Calculated properties

crystal	symmetry	functional	calculated band-gap energy [eV]
monoclinic Co₃CrP₄O₁₆	Pm	HSE06	2.38
K2ThIrO6	Fm-3m	HSE06	1.28